First-principles data

Crystal; Symmetry; System; Theory; Remark; Result; expt.
MoNiSi; F-43m, #216; -; DFT-r2SCAN; -; magnetic moment 0.61 μB per atom; -
NaLaHf2O6; Amm2; -; DFT-PBEsol; doubtful; electron effective mass 0.74 electron masses; -
rock-salt lead monotelluride; Fm-3m, #225; -; WC; -; calculated band gap 0.71 eV; band gap 0.31 eV (rock salt, 300 K)
TiWGe; P-62m, #189; under 12 GPa pressure; DFT-PBE; -; volume 15.0 Å³ per atom; -
WZrSiGe; Pmm2; -; PET-MAD-S 1.6 (machine-learned potential); doubtful: it relaxed to a cell whose proportions differ from the given one's by over 8%; lowest optical phonon at the zone centre (negative if imaginary) 111.3 cm⁻¹; -
silver sesquioxide (Ag2O3); Pn-3m, #224; -; DFT-r2SCAN; -; density of states within about 0.2 eV of the Fermi level 0.739 states/eV per atom; -
CrNbTe4; -; two-dimensional crystal; DFT (LDA); -; "density of states within about 0.2 eV of the Fermi level 0.507 states/eV per atom; spin polarisation near the Fermi level -14.98 %; largest spin moment on one atom 2.623 μB"; -
LaSbIn2O6; P-3m1, #164; under 6 GPa pressure; DFT-PBEsol; -; change in volume -3.854 %; -